B3 beryllium telluride
functional: GFN1-xTB (tight binding)
total energy per atom referenced to the wurtzite (B4) structure: -5.80 meV per atom

Sr2Pd2FeRuGe4 (C222)
functional: optB86b-vdW
remark: doubtful
magnetization M: 0.0 Bohr magnetons per atom

RbScTe₂ (No. 166)
functional: r2SCAN meta-GGA
V/N: 34 A^3/atom

ZrTiPdIn (No. 99)
functional: DFT-LDA
remark: doubtful: it includes the strain energy of another functional's geometry
ΔEf: -0.5 eV per atom

SrIr₂As₂ (No. 139)
functional: HSE06 hybrid DFT
B0: 100 GPa

B₄P₂AsSb (No. 38)
functional: GFN1-xTB (tight binding)
hole effective mass (harmonic mean over directions): 0.199 mₑ
shear modulus (VRH average): 113.6 GPa
E_Hill: 270.7 GPa
Poisson's ratio (Voigt–Reuss–Hill average): 0.191
Vickers hardness HV from an empirical formula: 17.16 GPa

Cd₂PbS₂Te (No. 119)
functional: r2SCAN meta-GGA
electron effective mass m*: 0.35 mₑ

MnNiO2 (Cmmm), at 12 GPa
functional: r2SCAN meta-GGA
magnetization M: 1.2 Bohr magnetons per atom

Ag₅SnSb (No. 123)
functional: HSE06 hybrid DFT
V/N: 21 A^3/atom

ScAgS₂ (No. 156)
functional: PET-OMat-S (machine-learned potential)
remark: without LO-TO splitting
highest-frequency Γ mode without LO–TO splitting: 341 cm-1

HfNiP (P-6m2), +2.4% biaxial strain in the (0001) plane, other dimensions held
functional: r2SCAN+SOC
density of states N(E) averaged over approximately EF ± 0.2 eV: 0.543 states/eV per atom
avg. Fermi velocity vF: 4.181 10⁵ m/s
strain energy per atom: 25.52 meV per atom
average in-plane stress (tensile positive): 11.19 GPa

Ti₃VC₂N₂ (No. 65)
functional: r2SCAN meta-GGA
electron-phonon coupling strength λ: 0.663
mean free path le of conduction electrons at 300 K: 3.483 nm

cadmium gallium selenide (No. 111), in the CdGa₂S₄ lattice
functional: r2SCAN meta-GGA
average nearest-neighbor distance: 2.397 Å
⟨d⟩ from the Se site to its 3 NNs: 2.428 Å

LuGaO₃ (No. 167)
functional: DFT (PBEsol)
remark: without LO-TO splitting
highest-frequency Γ mode without LO–TO splitting: 706 cm-1

KBa₂SbO₅ (No. 71)
functional: r2SCAN+rVV10
ΔEf: -2.4 eV per atom

PdNi₂AgCu₂ (No. 65)
functional: DFT (PBEsol)
calculated band gap Eg: 0.0 eV